Computed values

NbIrCoCu in #216 / MACE-MPA-0 (machine-learned potential) / volume per atom: 14 Å³/atom
BaAl$_{2}$GeO$_{6}$ in #148 / HSE / volume per atom: 13 Å³/atom